Calculated properties

gas-phase ion-pair formation e⁻ + SiH2(NMe2)2 → SiH2(NMe2)⁻ + NMe2⁺ (rearranged) + e⁻ by B2GP-PLYP-D3(BJ)//ωB97X-D3(BJ) (remark: not checked against measurements) → thermochemical threshold at 0 K 8.69 eV
HfCl₄⁻ + PH₃⁺ ion-pair channel of gas-phase HfCl₄(PH₃) under electron impact by CCSD(T)//ωB97X-D3(BJ) (remark: not checked against measurements) → thermochemical threshold at 0 K 9.07 eV
gas-phase dissociative ionization e⁻ + SbH2(OtBu) → SbH(OtBu)⁺ + H + 2 e⁻ by ωB97M-V//ωB97X-D3(BJ) (remark: not checked against measurements) → thermochemical threshold at 0 K 10.11 eV
gas-phase dissociative electron attachment e⁻ + BH(iPr)2 → BH(iPr)⁻ + iPr by ωB97M-V//ωB97X-D3(BJ) (remark: not checked against measurements; a ground state's spin is unsure) → thermochemical threshold at 0 K 3.96 eV
the gas-phase dissociative electron attachment e⁻ + Sn(allyl)Me3 → SnMe3 + allyl⁻ by CCSD(T)//ωB97X-D3(BJ) (remark: not checked against measurements) → thermochemical threshold at 0 K 1.95 eV
gas-phase dissociative ionization e⁻ + Rh(dmae) → Rh + dmae⁺ (rearranged) + 2 e⁻, dmae: 2-dimethylaminoethoxo by CCSD(T)//ωB97X-D3(BJ) (remark: not checked against measurements; a ground state's spin is unsure; an atom's spin-orbit lowering may be too small) → thermochemical threshold at 0 K 8.08 eV
gas-phase dissociative ionization e⁻ + LaH(OiPr)2 → La(OiPr)2⁺ + H + 2 e⁻ by PBE0-D3(BJ)//ωB97X-D3(BJ) (remark: not checked against measurements) → thermochemical threshold at 0 K 7.36 eV
the gas-phase dissociative electron attachment e⁻ + Hf(OMe)4(NMe3) → Hf(OMe)3(NMe3)⁻ + OCH3 by PBE0-D3(BJ)//ωB97X-D3(BJ) (remark: not checked against measurements) → thermochemical threshold at 0 K 5.08 eV
gas-phase DEA channel Cr(CO)₅(NH₃) + e⁻ → Cr(CO)₅⁻ + NH₃ by PBE0-D3(BJ)//ωB97X-D3(BJ) (remark: not checked against measurements) → thermochemical threshold at 0 K -0.99 eV
gas-phase ion-pair formation e⁻ + CoCp(CO)(OH2) → Co(CO)(OH2)⁺ + Cp⁻ + e⁻ by r2SCAN-D4//ωB97X-D3(BJ) (remark: not checked against measurements; a ground state's spin is unsure) → thermochemical threshold at 0 K 7.68 eV
gas-phase ion-pair formation e⁻ + Mg(OH)(hfac) → Mg(hfac)⁺ + OH⁻ + e⁻, hfac: hexafluoroacetylacetonato by ωB97M-V//ωB97X-D3(BJ) (remark: not checked against measurements) → thermochemical threshold at 0 K 9.81 eV
gas-phase ion-pair formation e⁻ + Al(NMe2)3 → Al(NMe2)2⁻ + NMe2⁺ (rearranged) + e⁻ by ωB97M-V//ωB97X-D3(BJ) (remark: not checked against measurements) → thermochemical threshold at 0 K 8.55 eV